Calculated properties

## Sr2GeSe4 in Ama2
PET-OMAD-S (machine-learned potential) results
enthalpy of formation: -1.31 eV atom⁻¹